Calculated properties

[DFT-r2SCAN] V₂CrSi in Ama2: magnetic moment = 0.0 Bohr magnetons per atom
[r²SCAN+rVV10] KAlBr₄ in Pnna: magnetic moment = 0.0 Bohr magnetons per atom
[r²SCAN+U] CaCrF₄ in I4/mcm: magnetic moment = 0.7 Bohr magnetons per atom
[DFT-r2SCAN] Li2MnH4 in Pbam: magnetic moment = 0.0 Bohr magnetons per atom
[r²SCAN+rVV10] PtBr₂ in C2/c: magnetic moment = 0.0 Bohr magnetons per atom
[DFT-r2SCAN] NiRuP in Pnma: magnetic moment = 0.0 Bohr magnetons per atom
[DFT-HSE06] KZrSe2 in R-3m: magnetic moment = 0.0 Bohr magnetons per atom
[DFT-r2SCAN] KLi₂LaAs₂ in P3̄m1: magnetic moment = 0.0 Bohr magnetons per atom
[DFT-r2SCAN] K2Ni2O3 in I4/mmm: magnetic moment = 0.0 Bohr magnetons per atom
[DFT-r2SCAN] KAl₂H₇ in P1̄: magnetic moment = 0.0 Bohr magnetons per atom
[r²SCAN+rVV10] Na₂V₂P₂O in I4/mmm: magnetic moment = 0.0 Bohr magnetons per atom
[HSEsol] TlGaSe₂ in I4/mcm: magnetic moment = 0.0 Bohr magnetons per atom
[DFT-r2SCAN] Ca3Pt2Au2 in R3: magnetic moment = 0.0 Bohr magnetons per atom
[DFT-r2SCAN] CaAuBi in F-43m: magnetic moment = 0.0 Bohr magnetons per atom
[r²SCAN+U] Rb₄Ni₃F₁₂ in P2/m (remark: the magnetic order is undecided): magnetic moment = 0.2 Bohr magnetons per atom
[DFT-PBE] InGaO3 in P63/mmc: magnetic moment = 0.0 Bohr magnetons per atom